Hf1 O6 Sc1 Ta1 (P42nm), +3% uniaxial strain along [100]; GGA-PBEsol; cell volume per atom 12.1 Å³ per atom
Hg1 Pb1 S4 Zn2 (R3m), on the lattice of CdHgZn2S4; DD-RSH-CAM+SOC; computed Eg^dir 2.254 eV
Ag1 O4 Sc1 Sn1 (I-4); HSE06 hybrid DFT; formation enthalpy -1.81 eV per atom
C1 Ir1 V2 (R3m), +1% uniaxial strain along [11-20]; HSE06 hybrid DFT; min. optical phonon freq. at Γ (imag. as negative) 131.7 cm^-1
manganese gallium sulfide (P-3m1); r²SCAN+rVV10 (remark: not the ground state; without LO-TO splitting); highest phonon wavenumber at q = 0 (without LO–TO splitting) 458 cm^-1
Ga1 Si2 Zr2 (C2/c); PET-OMat-S (machine-learned potential); min. optical phonon freq. at Γ (imag. as negative) 90.79 cm^-1
B2 N1 P1 (Pmn21); GFN1-xTB (tight binding); bulk modulus B0 230 GPa
Cd1 In1 P1 Se1 (R3m); GGA-PBEsol; mh* (harmonic average over directions) 0.112 m_0; GH 23.21 GPa; Young's modulus (Voigt–Reuss–Hill average) 61.54 GPa; stiffness matrix element C11 95.08 GPa; stiffness matrix element C12 41.97 GPa
Ir4Cu5Pd (P2/m); AM05; density of states N(E) averaged over approximately EF ± 0.4 eV 0.706 states/eV per atom
Si1 W2 (I4/mcm); r²SCAN+SOC; cell volume per atom 14.4 Å³ per atom
Al2 S1 Se2 (C2/m); GGA-PBEsol; min. optical phonon freq. at Γ (imag. as negative) 70.26 cm^-1
HfNbW2C4 (Cmmm); PET-MAD-S 1.6 (machine-learned potential); min. optical phonon freq. at Γ (imag. as negative) -99.04 cm^-1
Pb1 Se1 Te4 Zn4 (R3m); r²SCANh; computed Eg^dir 1.545 eV
ordered AlP0.5Sb0.5 (P3m1), at 2 GPa; PBE0; computed Eg^dir 1.626 eV
CuSnBi (F-43m); GGA-PBEsol; bulk modulus B0 70 GPa
Hf3Ru2Ir (P4/mmm); r²SCAN+rVV10; density of states N(E) averaged over approximately EF ± 0.2 eV 0.455 states/eV per atom
Au1 Cr1 S2 (R-3m), -1% biaxial strain in the (10-10) plane; HSE06 hybrid DFT; εzz (z normal to the (10-10) plane) 0.943 %
Ag2 Cd1 S4 Si1 (Pmn21), +1.6% biaxial strain in the (010) plane, other dimensions held; GGA-PBEsol (remark: without LO-TO splitting); highest phonon wavenumber at q = 0 (without LO–TO splitting) 497 cm^-1
Al2 As1 Ga2 N2 P1 (Fmm2); HSE06 hybrid DFT; computed band gap Eg 0.00 eV
SrRhCoP2 (I-4m2); GGA-PBEsol; density of states N(E) averaged over approximately EF ± 0.2 eV 0.745 states/eV per atom; GH 46.32 GPa; Young's modulus (Voigt–Reuss–Hill average) 119.5 GPa; stiffness matrix element C11 189.0 GPa; stiffness matrix element C12 67.96 GPa; stiffness matrix element C13 68.19 GPa
Sc1 Sn1 Zn2 (P4/mmm); GGA-PBEsol; computed band gap Eg 0.00 eV
P1 Sb3 Si2 Zn2 (C2); PBEsol0+SOC; computed Eg^dir 1.754 eV; GH 40.79 GPa; Young's modulus (Voigt–Reuss–Hill average) 102.3 GPa; Poisson's ratio νH in the Hill approximation 0.254; polycrystalline P-wave velocity 4.993 km s⁻¹; transverse wave speed cT in a polycrystalline solid 2.869 km s⁻¹
Mg5 Se1 Zn1 (P4/mmm); DFT-LDA; computed band gap Eg 0.00 eV
Pt1 Te1 (P63/mmc); GGA-PBEsol; density of states N(E) averaged over approximately EF ± 0.2 eV 0.563 states/eV per atom; mean magnitude of the group velocity on the Fermi surface 6.526 10⁵ m/s